Calculated properties

crystal	case	theory	remark	result
O(2×2)/Ru(0001) surface with hcp-site O at 1/4 ML coverage	surface Ru atom (bonded to 9 Ru, and to F of the adsorbate; 1.2 Å below the adsorbate-free surface's top heavy atom; one of 3 alike) beside reacted ClF3 (split into Cl (on Ru) and 3 × F (on Ru)), surface coverage 0.99 nm⁻²	r²SCAN on r²SCAN+rVV10 geometries	other products may be lower	atoms-in-molecules (AIM) charge on Ru in the ground state 0.34 e; Bader charge on core-ionised Ru, counting the hole's positive charge 0.01 e
bare NiSi(010), in the setting Pnma, whose b is the shortest axis	Cl atom (in Cl4Mo; bonded to Mo, and to 2 Ni of the surface) of reacted MoCl5 (split into Cl4Mo (on Ni and Si) and Cl (on Si)), coverage 0.89 per nm²	RPBE ΔSCF on r²SCAN+rVV10 geometries	not checked against measurements; the thin slab distorts; the surface is metastable, as it has a lower form; other products may be lower	chemical shift of the chlorine 2p3/2 binding energy relative to chlorine bonded to hydrogen in HCl vapour, corrected by adding the work function of the adsorbate-free surface -4.39 eV
Ca-Hf co-doped wurtzite GaN with 16.7% Ca and 16.7% Hf on the cation sites	fully relaxed Ga32Ca8Hf8N48 supercell, one special quasi-random structure	r²SCAN+rVV10	not checked against measurements	static dielectric tensor component ε11 = ε22 at constant strain (3 ∥ c) 11.01; clamped static relative permittivity along the c axis 13.45
methylated amorphous SiO2 with 2.8 Si-CH3/nm² and 1.4 OH/nm² (model of SiOCH)	reaction O-H* + TiI4 → O-TiI3* + HI, 10 Pa gas pressure, 1.45 nm² cell	transition-state theory on HSE06-D3(BJ)//r²SCAN+rVV10	not checked against measurements; one patch of a glass that a learned potential made; the slab may have a lower form	log10 of the rate coefficient for desorption of the gaseous product in s⁻¹ at 250 °C 12.2
transition state of the gas-phase protolysis CoCp(CO)2 + HI → CoI(CO)2 + CpH	reaction path with spin multiplicity 3	ωB97X-D3(BJ)	-	r(Co–C) for the bond being broken 2.25 Å; Mayer bond order of the breaking Co–C bond 1.04; r(H–I) for the bond being broken 1.71 Å; Mayer bond order of the breaking H–I bond 0.73; r(Co–I) for the bond being formed 2.75 Å; forming-bond Co-I Mayer BO 0.40
isolated system of one neutral iron atom and one neutral bromine atom	lowest-lying state found, measured from the free-atom dissociation limit	scalar-relativistic PBE0	not checked against measurements	V(r = 0.6 Å) 826.3 eV; V(r = 0.7 Å) 485.9 eV; V(r = 0.8 Å) 290.5 eV; V(r = 0.9 Å) 174.5 eV; V(r = 1 Å) 106.5 eV; V(r = 1.1 Å) 66.68 eV
a-InGaZnO4 (low density, 5.24 g/cc)	Ga atom (bonded to 4 O at 1.81 to 1.86 Å) (the lower in coupling of 2 such), quenched, defect-free, sample ID 8	LAK on r²SCAN geometries	such values missed their lab check; a learned potential made the glass	⁷¹Ga quadrupole coupling constant (C_Q) -7.0 MHz
missing O atom with N added, near the boundary of amorphous HfO2 on amorphous In2O3	z = 0.0 Å into amorphous HfO2, with z = 0 at interface 1	DFT-HSE06	one site in one model; a lower structure may be missing; not checked against measurements	energy released on binding a free N atom, with the Fermi level at the conduction-band minimum of amorphous In2O3 2.96 eV